DFT results

Calculations on SmBO3 [P-1] with r²SCAN yield an optical permittivity ε_opt of 3.44, a lattice contribution to the static dielectric constant of 8.21, an optical refractive index of 1.85, a birefringence δ of 0.127, a sub-gap reflectivity R of 0.090 and an αe of 6.29 Å³ per formula unit.
With r2SCAN and r2SCAN+rVV10, we obtain for Ga1 La1 Se2 [Pm] a n for E ∥ (θ = 41° from z, φ = 0° from x) of 3.260, a n for E ∥ (θ = 49° from z, φ = 180° from x) of 3.300 and a n (E ∥ b) of 3.676.